formula	symmetry	functional	remark	formation energy [eV atom⁻¹]
Rb2PdCl3I	Amm2	WC	doubtful: it includes the strain energy of another functional's geometry	-1.35
Ca4IrZn	C2/c	MACE-MPA-0 (machine-learned potential)	-	-0.28